Simulation summary

RPBE//r2SCAN+rVV10 gives the reaction O-GaEt2* + H2 → O-GaHEt* + C2H6 (co-reactant's ligand exchange; following O-H* + GaEt3 → O-GaEt2* + C2H6; the grafted Ga is bonded to one O and one OH of the surface) on α-cristobalite SiO2(101) with a single-silanol surface concentration of 4.9 × 10¹⁴ cm⁻² (lateral cell size 1.63 nm²) (remark: not checked against measurements) a ΔE_ads of the pre-reaction complex (negative when bound) of 0.04 eV, a reaction energy from separated reactants to separated products of -0.77 eV, a ΔE_rxn from separated reactants to products still adsorbed on the surface of -0.57 eV and a desorption energy E_des of the gaseous product of -0.21 eV. rev-vdW-DF2//r2SCAN+rVV10 predicts that the reaction Zr(NEtMe)4 → Zr(NEtMe)3* + NEtMe* (dissociative adsorption) on clean Si(100) with a buckled-dimer p(2×2) reconstruction (lateral cell size 1.18 nm²) (remark: not checked against measurements) has a ΔE_ads of the pre-reaction complex (negative when bound) of -3.94 eV, a reaction energy ΔE_r with respect to the isolated reactants of -2.85 eV and an energy of reaction from the separated reactants to the product, minimized over the sites tried of -4.82 eV.